DFT results

| crystal | symmetry | case | functional | solution energy of Pb [eV] | solution enthalpy ΔH$_{sol}$ of Pb at the solid solubility limit [eV] | Pb-induced volume change per dopant atom [Å³] |
|---|---|---|---|---|---|---|
| Ti$_{9}$ScN$_{9}$ | P$\bar{1}$ | Pb in dilute solid solution | r2SCAN | 6.45 | 6.45 | 10.0 |
| TiZr$_{5}$N$_{6}$ | C2/m | Pb in dilute solid solution | r2SCAN | 4.15 | 4.15 | 14.7 |
| PtNi$_{7}$Si$_{8}$ | P$\bar{1}$ | Pb in dilute solid solution | r2SCAN | 1.90 | 1.90 | 11.8 |
| GaCo$_{3}$Zr$_{2}$ | P6$_{3}$/mmc | Pb in dilute solid solution | r2SCAN | 0.81 | 1.17 | 11.1 |